[DFT (PBEsol)] calcium and tantalum co-doped tetragonal-phase HfO2 (P42/nmc), at 6.25% and 12.5% of cation sites, respectively, cell and ions relaxed to zero stress, single Hf26Ta4Ca2O64 SQS cell (remark: not checked against measurements; the tetragonal cell is distorted, and is tetragonal only on average): mean optical permittivity = 5.11
[r²SCAN+rVV10] Si(111) with a single hydrogen atom chemisorbed on each first-layer silicon atom, etch step (*Si)SiBr3 + HBr(g) → *SiH + SiBr4(g) (HBr breaking the last Si-Si back bond), A_cell = 1.15 nm²: length of the new Si-H bond in the product = 1.49 Å
[HSE06//r²SCAN+rVV10] initially bare amorphous Al2O3 surface after substitution of 2 F for each of 5.4 O atoms per nm², 1.11 nm² slab cell (remark: a rebuilt layer, which a real surface needn't reach; one patch of a glass that a learned potential made; the slab may be too thin): highest occupied level of the slab's upper half (relative to vacuum) = -9.93 eV, lowest unoccupied level of the slab's upper half (relative to vacuum) = -3.42 eV
[r²SCAN molecular dynamics] ordered In0.5Ga0.5As, In primary knock-on atom (PKA), CuAu-ordered zinc blende, PKA bonded to 4 As, 144-atom supercell, 0 K, recoil along [1 0.68 -0.52], 62° from the nearest bond direction, impact parameter 1.3 Å to the As atom 4.7 Å ahead, single trajectory at E_PKA = 10.9 eV: closest Ga-In approach in the cell = 2.60 Å, closest In-In approach in the cell = 2.47 Å
[ωB97M-V without VV10//ωB97X-D3(BJ)] gaseous CrO2(OH)(OtBu), name: (tert-butoxo)(hydroxo)dioxochromium: dipole moment = 2.94 D
[transition-state theory with Eckart tunneling on PW6B95-D3(BJ)//ωB97X-D3(BJ)] the gas-phase protolysis MoO(CH3O)2Cl2 + CH3OH → MoO(CH3O)3Cl + HCl (remark: the same calculation in ωB97M-V missed its lab check on rates): log10 of the rate constant in cm³ molecule⁻¹ s⁻¹ (100 °C, high-pressure limit) = -15.2, log10 of the rate constant in cm³ molecule⁻¹ s⁻¹ (200 °C, high-pressure limit) = -15.0, log10 of the rate constant in cm³ molecule⁻¹ s⁻¹ (300 °C, high-pressure limit) = -14.9, log10 of the rate constant in cm³ molecule⁻¹ s⁻¹ (400 °C, high-pressure limit) = -14.8
[optB88-vdW//rev-vdW-DF2] NiCp(NO) adsorbed on Si-terminated NiSi2(111) precovered with 5.2 I per nm², slab cell with a surface area of 1.15 nm² (remark: the same calculation in rev-vdW-DF2 missed its lab check on clean surfaces; an adsorbed state may be short-lived): adsorption energy (negative if bound) = -0.82 eV
[harmonic transition-state theory on r²SCAN+rVV10//rev-vdW-DF2] bond-breaking step N2H4* → NH2NH* + hydrogen adatom on molybdenum (321) with a preadsorbed CH2CHCH2 density of 2.7 nm⁻², slab cell with a surface area of 1.11 nm² (remark: the same calculation in rev-vdW-DF2 missed its lab check on clean surfaces' barriers): log10 of the backward rate constant in s⁻¹ (300 °C, per site at unit coverages) = -0.4
[rev-vdW-DF2] AlCl3 on the Al-precovered (3.9 atoms nm⁻²), Al/Ir-terminated IrAl(110) surface, slab cell with a surface area of 1.02 nm² (remark: it may split as it lands): work function change on adsorption = 1.08 eV, highest harmonic wavenumber of the adsorbate = 522 cm-1
[LDA on r²SCAN+rVV10 geometries] a free-standing (001) film of 6 cation layers cut from polar orthorhombic (Pca21) ZrO2, polar axis c, 1×2 cell, with 2 × (OH⁻ added on the positive face and H⁺ added on the negative face), doped with 1 Sn for Zr per 53 Å² cell, dopants in the middle layers (remark: not checked against measurements; sensitive to the arrangement of H; its sign can depend on which middle layer the dopants took): change on doping in the vacuum-level step (polarization's positive face minus polarization's negative face) = 0.12 eV
[PBEsol on rescaled r²SCAN geometries] tetragonal niobium arsenide (NbAs) (#109), free-standing (112) nanofilm (thickness 1.81 nm), [1-10] transport at 300 K, 16 atomic planes, top and bottom surfaces differ, upper one terminated by Nb (remark: not checked against measurements; functionals differ widely on its moments): ballistic conductance per width = 3.41 G₀/nm, ballistic conductance per cross-sectional area = 0.147 ×10¹⁵ S/m², ratio to the bulk's ballistic conductance per area = 2.39, ratio to the bulk's conductivity (at the same constant relaxation time) = 0.876, share of the ballistic conductance in the majority spin channel = 43 %
[HSE06 hybrid DFT] C (Fd-3m), S on C's site next to interstitial H, net spin 1 μB at charge 0 and 0 μB at charge -1 (remark: such barriers missed their lab check, and real ones can be far lower): classical capture barrier from the configuration-coordinate curves (electron capture at charge 0) = 0.04 eV, Marcus capture barrier (electron capture at charge 0) = 0.04 eV
[PBEsol ΔSCF on r²SCAN+rVV10 geometries] bare β-Ga2O3(010), C atom (bonded to O and 2 C, and to O of the surface) of intact adsorbed hexafluoroacetylacetone (enol), coverage 0.73 per nm² (remark: not checked against measurements; the surface is metastable, as it has a lower form; at best metastable, as a reacted form is lower; a bond of the surface opens): core-level C 1s binding-energy shift (relative to C bonded to O and 2 C in gaseous Hhfac, 1.23, 1.43 and 1.54 Å from its heavy neighbours) = 0.10 eV
[rev-vdW-DF2] Ru(CH2CHCHCH2)(PhEt) adsorbed on Ru(10-15) precovered with 5.9 CO per nm², 1.69 nm² cell, PhEt: ethylbenzene (remark: an adsorbed state may be short-lived): net Bader charge on the adsorbate = -0.17 e, work function change on adsorption = -1.24 eV, highest harmonic wavenumber of the adsorbate = 3164 cm-1
[r²SCAN+rVV10 with HSE06 band edges] cubic ordered In0.75Al0.25As (#215), substitutional platinum impurity at the indium site, alloy with ordered site occupancies (remark: a charge may not be stable): highest stable charge = 2 e
[LC-ωPBE-D3(BJ)/SMD//B3LYP-D4] germanium-silicon bond oxidation by an aqueous etchant of H2O2 plus HF in the GeH(OH)2-SiH3 cluster used to model SiGe, 3 extra explicit H2O, preassociated etchant at 1 mol/L, multistep oxidation (remark: this method missed its lab check; B3LYP-D4 and ωB97M-V disagree, so the saddle may be misplaced; ωB97M-V's barriers for Ge and SiGe are far above those from measured etch rates): Gibbs energy barrier at 25 °C (largest rise from the reactants or any minimum reached first) = 114.1 kJ/mol, log10 of the Eyring rate per bond in s⁻¹ (25 °C, 1 mol/L of preassociated etchant) = -7.2
[PBEsol on r²SCAN geometries] Ti2AlC (P63/mmc), Ge on Al's site (remark: not checked against measurements): solution energy (against bulk Ge and bulk Al) = -0.69 eV
[HSE06 hybrid DFT] rutile SnO2 (P42/mnm), Ca on Sn's site, net spin 3 μB at charge +1 and 2 μB at charge 0 (remark: the spin is unsure; such energies were too low in their lab check): vertical emission energy if radiative (electron capture at charge +1) = 1.39 eV, vertical photoionization energy (hole release from charge +1) = 1.47 eV
[LAK ΔSCF on r²SCAN geometries] amorphous multicomponent oxide with In, Ga and Zn cations in a mole ratio of 1:1:2, O atom (of those within 4 Å) whose 1s level changes most at an O vacancy (charge 0) (remark: not checked against measurements; a learned potential made the glass; some sites may ionize in a larger cell; some sites aren't minima in HSE06; some sites include a lasting rearrangement of the glass): core-level O 1s binding-energy shift (relative to its element's mean in the defect-free film, mean over 32 sites) = -0.07 eV, core-level O 1s binding-energy shift (relative to its element's mean in the defect-free film, lowest of 32 sites) = -1.17 eV, core-level O 1s binding-energy shift (relative to its element's mean in the defect-free film, highest of 32 sites) = 0.81 eV, scatter (1σ) of the core-level O 1s binding-energy shift (over 32 sites) = 0.47 eV, core-level O 1s binding-energy shift (relative to its element's mean in the defect-free film, mean over the 4 sites where it's bonded to 2 Ga and 1 Zn) = 0.23 eV, core-level O 1s binding-energy shift (relative to its element's mean in the defect-free film, mean over the 3 sites where it's bonded to 1 Ga and 3 Zn) = 0.33 eV
[DD-PBE0 on HSE06 geometries] hexagonal lanthana, defect pair of a substitutional fluorine impurity at the oxygen site and a substitutional aluminum impurity at the lanthanum site, charge 0, spin 1/2, on the O site with 6 La at a mean 2.73 Å, about C1 symmetry, nucleus: Al with 4 O at 1.79 to 1.81 Å, part of the defect, 3.95 Å from the atom with the most spin (remark: the cell is far too small for this state; the isotropic part lacks core polarization): isotropic ²⁷Al hyperfine coupling a = 15.4 MHz, axial ²⁷Al hyperfine coupling b (A∥ = a + 2b) = 0.36 MHz
[RPBE + harmonic transition-state theory on rescaled rev-vdW-DF2 geometries and vibrations] outward migration of atomic fluorine at the silicon-terminated (011) surface of IrSi, axis convention b < a < c, θ(F) = 1.3 nm⁻², hop from the preferred site 0–2.15 Å deep to the preferred adsorption site (remark: not checked against measurements; a host atom moved far off its site; the saddle leads to a state with a displaced host atom): log10 of the rate constant in s⁻¹ (200 °C) = -3.7, log10 of the rate constant in s⁻¹ (300 °C) = -0.8, log10 of the rate constant in s⁻¹ (400 °C) = 1.2
[HSE06 hybrid DFT] gallium arsenide (GaAs), defect pair of gallium on the arsenic site and gallium on the arsenic site, charge 0, spin 1, about Cs symmetry, nucleus: Ga with 4 Ga at 2.40 to 2.57 Å, part of the defect and with the most spin, mean of 2 alike (remark: the ground state is unsure; the isotropic part lacks core polarization): isotropic ⁶⁹Ga hyperfine coupling a = -46.0 MHz, axial ⁶⁹Ga hyperfine coupling b (A∥ = a + 2b) = 40.3 MHz
[rev-vdW-DF2] OH-terminated α-cristobalite SiO2(101) with 4.9 single Si-OH groups per nm², band of the symmetric N-H stretch of weakly hydrogen-bonded NH2 bonded to N (mixed with the N-H stretch of NH bonded to Mo and N; one mode per cell) at the reacting site after the step O-MoCl4* + N2H4 → O-MoCl3(NHNH2)* + HCl (earlier: MoCl5 binds at O-H and loses Cl as HCl), 1.6 nm² per periodic cell (remark: such values missed their lab check in r2SCAN+rVV10; the product may have lower forms): harmonic wavenumber = 3325 cm-1
[rev-vdW-DF2 with spin-orbit coupling] AbC AcB-stacked ZrSSe on SnS2, with ZrSSe ordered Se-Zr-S from the bottom, anion positions in capital letters, lowest plane first, strained to remove the lattice mismatch (remark: not checked against measurements): valence band maximum relative to the vacuum above (at Γ) = -5.829 eV, share of the valence band maximum on layer 1 from the bottom = 0.00 %, share of the valence band maximum on layer 2 from the bottom = 100 %, conduction band minimum relative to the vacuum above (at M) = -5.455 eV, share of the conduction band minimum on layer 1 from the bottom = 38 %, share of the conduction band minimum on layer 2 from the bottom = 62 %